{"compound": "Pb2GeSi5", "space_group": "Cmm2", "system": "-0.8% uniaxial strain along [001]", "method": "PET-OMat-S (machine-learned potential)", "average volume per atom [Å3/atom]": 25.4}
{"compound": "RePtS4", "space_group": "P2/m", "method": "LDA", "average volume per atom [Å3/atom]": 16.7}
{"compound": "WBa3O6", "space_group": "R-3", "system": "biaxially strained by +0.8% in the (0001) plane", "method": "PBEsol", "average volume per atom [Å3/atom]": 18.2}
{"compound": "MgSnZnO3", "space_group": "Cm", "system": "at 8 GPa", "method": "PBEsol", "average volume per atom [Å3/atom]": 12.9}